Computed values

ordered Mg0.2Zn0.8S0.6Te0.4 in #8, neutral Te monovacancy (V(Te)) (next to 1 Mg and 3 Zn), 30-site supercell, all Δμ = 0 relative to the elemental phases / SCAN+rVV10 (remark: doubtful: it includes the strain energy of another functional's geometry) / energy of formation 2.93 eV
Ba3Ru2NiO9 in #164, neutral Ba monovacancy (V(Ba)) (site 2 of 2), 30-site supercell, all Δμ = 0 relative to the elemental phases / r²SCAN-L (remark: not the ground state; doubtful: it includes the strain energy of another functional's geometry) / energy of formation 7.87 eV
ordered Sn0.5Ge0.5Se in #156, neutral Se monovacancy (V(Se)) (site 3 of 6), 36-site supercell, all Δμ = 0 relative to the elemental phases / r2SCAN meta-GGA / energy of formation 2.20 eV
LaZrPd6 in #123, neutral Pd monovacancy (V(Pd)) (next to 4 La and 8 Pd), 32-site supercell, all Δμ = 0 relative to the elemental phases / DFT (PBEsol) / energy of formation 1.37 eV